Computed values

At the DD-PBE0 on HSE06 geometries level, vanadium at an interstitial site in Si (charge +1, spin 2, about D2d symmetry, nucleus: Si with 4 Si at 2.35 to 2.36 Å, 6.1 Å from the atom with the most spin, mean of 8 alike) (remark: the ground state is unsure; the isotropic part lacks core polarization) shows an isotropic ²⁹Si hyperfine parameter A_iso of -1.80 MHz and a ²⁹Si anisotropic HFCC A_aniso (A∥ = A_iso + 2A_aniso) of -0.21 MHz.